First-principles data

With PET-OMat-S (machine-learned potential), we obtain for AgAuCoCuSn₄ (space group Cm) (remark: without LO-TO splitting) a top zone-centre optical mode of 209 cm^-1.
With rVV10, we obtain for C12H12S4 (space group P21/c) (at 4 GPa) (remark: without LO-TO splitting) a top zone-centre optical mode of 3056 cm^-1.
With SevenNet-0 (machine-learned potential), we obtain for Co₄Ir₂MoTa (space group Amm2) (remark: without LO-TO splitting) a top zone-centre optical mode of 212 cm^-1.
Calculations on TiCoPtAl (space group F-43m) with PBEsol (remark: without LO-TO splitting) yield a top zone-centre optical mode of 308 cm^-1.